DFT results

Cs$_{2}$SeI$_{6}$ (Fm$\bar{3}$m, cubic) was studied in HSE, where its computed VBM–CBM gap equals 1.54 eV.
Within PBEsol+D3, LiGaGeO4 (I-4) is found to have an effective mass of electrons of 0.41 m₀.
Within HSE, Pb$_{7}$S$_{5}$Se$_{2}$ (C2/m, monoclinic) (biaxially strained by -1.5% in the (001) plane) is found to have an atomic volume of 26.9 Å^3/atom.
Within vdW-DF2, Fe5PdNi6 (Cmmm) (-3% uniaxial strain along [100]) is found to have a density of states within about 0.4 eV of the Fermi energy of 0.973 states/eV per atom, a spin polarisation of the electronic states near the Fermi level of -30.82 % and a largest on-site spin moment of 2.576 μ_B.
PbCaTeO$_{6}$ (P312, trigonal) (using the SrPbTeO$_{6}$ cell parameters) was studied in r2SCAN+D3(BJ), where its direction-averaged hole mass m$_{h}$ (harmonic mean) equals 4.891 m₀.
C4Cl3CoO4Pb (R3) was studied in r2SCAN+D3(BJ), where its isotropic shear modulus μ (Hill approximation) equals 4.16 GPa, its Young's modulus (Voigt–Reuss–Hill average) equals 10.77 GPa, its C$_{11}$ equals 14.11 GPa, its C$_{12}$ equals 6.49 GPa and its C$_{13}$ equals 4.00 GPa.
Zn$_{2}$BeMgTe$_{4}$ (P3m1, trigonal) was studied in HSE, where its effective mass of electrons equals 0.16 m₀.
Within r2SCAN+D3(BJ), NbHf$_{2}$S$_{5}$Te (Cm, monoclinic) (-1.5% uniaxial strain parallel to [100]) is found to have a lattice parameter along the a axis of 18.37 angstrom, a unit-cell edge length b of 3.580 angstrom, a c-axis length of 6.159 angstrom, a density ρ of 6.050 g/cm³, an average nearest-neighbor distance of 2.530 angstrom and a shortest S–neighbor distance in the first coordination shell of 2.482 angstrom.
Within r2SCAN+rVV10, RuCo$_{8}$ (I4/mmm, tetragonal) is found to have a density of states within about 0.2 eV of the Fermi energy of 0.681 states/eV per atom, a spin polarisation of the electronic states near the Fermi level of -52.00 % and a largest on-site spin moment of 1.993 μ_B.
ordered ZnGa$_{1.5}$Al$_{0.5}$O$_{4}$ (R$\bar{3}$m, rhombohedral) was studied in HSEsol, where its computed VBM–CBM gap equals 4.60 eV.
Within PET-OMat-S+D3(BJ) (machine-learned potential), Cd5BeS5Se (Cm) is found to have a bulk modulus K of 60 GPa.
NaNdO2 (R-3m) (at 3 GPa) was studied in GGA-PBEsol, where its density of states within about 0.2 eV of the Fermi energy equals 1.065 states/eV per atom, its Fermi-surface average of v$_{F}$ equals 0.715 10⁵ m/s, its spin polarisation of the electronic states near the Fermi level equals 100 % and its largest on-site spin moment equals 2.834 μ_B.
Within SCAN, MoHfZrN$_{3}$ (I4mm, tetragonal) is found to have a density of states within about 0.2 eV of the Fermi energy of 0.445 states/eV per atom.
Within SevenNet-0 (machine-learned potential), Ni$_{3}$Co$_{3}$FeMn (C2/m, monoclinic) is found to have a bulk modulus K of 123 GPa.
Within MACE-MPA-0 (machine-learned potential), ZnInGeAs3 (Cm) (+1.5% biaxial strain in the (001) plane) is found to have a strain energy per atom of 2.529 meV per atom and an average in-plane normal stress (+ tensile, − compressive) of 1.050 GPa.
Within optB88-vdW, C12H7NO3 (P-1) is found to have a computed lowest direct bandgap of 2.114 eV.